compound; case; theory; result
pre-reaction complex of the gas-phase reaction MoOF₄ + HOSiH₂OSiH₂OH → MoO(OSiH₂OSiH₂OH)F₃ + HF; "singlet; path: proton relay through the neighboring OH; second reactant: a molecular model of a pair of neighbouring silanols; surface modeled: silica"; ωB97X-D3(BJ); "Mayer bond order of the new H–F bond made by the reaction 0.03; H–O separation for the bond created by the reaction 2.53 Å; Mayer bond order of the new H–O bond made by the reaction 0.03"
the gas-phase reaction WF6 + HOSiH2OSiH2OH → W(OSiH2OSiH2OH)F5 + HF; "second reactant: a molecular model of a pair of neighbouring silanols; surface modeled: silica"; ωB97X-D3(BJ); MBO of the newly formed H–F bond in product 2 0.97